1. SiCl4 adsorbed on Si-terminated TaSi2(10-12) precovered with 15.7 F per nm², 1.53 nm² cell: RPBE//rev-vdW-DF2 (remark: the same calculation in rev-vdW-DF2 missed its lab check on clean surfaces; the surface itself rearranges; the layer rearranges into a lower form than its reference; the layer has a lower arrangement that the search missed; the search may have missed a lower arrangement of the layer; may include a further rebuilding of the surface) adsorption energy, with more negative values meaning stronger binding 0.13 eV, adsorption energy penalty vs. the clean surface (positive = weaker binding) -0.09 eV
2. indium(III) phosphide (space group F4̄3m, cubic), periodically ordered alloy containing 1 Ga_In per 8 In lattice sites, F4̄3m In₇GaP₈ cell, zero net charge, [111] tensile loading, transverse and shear stresses relaxed: r2SCAN meta-GGA tensile stress (true) at 13.8% extension 11.9 GPa, tensile stress (true) at 15% extension 11.7 GPa, tensile stress (true) at 17.5% extension 11.4 GPa
3. silicon (space group Fd3̄m, cubic), Ir_Si at the extrinsic Frank partial, Burgers vector 1/3⟨111⟩, line along ⟨110⟩, fault plane (111), core structure: 5/7 ring, with every atom fourfold, one defect per 15.4 Å of line: r2SCAN meta-GGA (remark: this method missed its lab check) dislocation binding energy with the Fermi level at the middle of the band gap, positive if attractive, defect charge +1 in the bulk and -1 at the dislocation core 1.09 eV, dislocation binding energy of the defect with charge +1, positive if attractive 0.84 eV, dislocation binding energy of the defect with charge 0, positive if attractive 1.10 eV, dislocation binding energy of the defect with charge -1, positive if attractive 1.52 eV
4. anatase titania, vanadium dopant on a Ti site, charge +2, spin 1/2, about C1 symmetry, nucleus: O with 3 Ti at 1.91 to 2.00 Å, 2.72 Å from the atom with the most spin, mean of 2 alike: r2SCAN on HSE06 geometries (remark: a lower, rearranged state exists) spin density integrated over the atom's Voronoi cell 0.046 electrons